According to LDA, Ni$_5$GaP in No. 123 (-2% biaxial strain in the (100) plane) has a volume of 10.6 Å³/atom.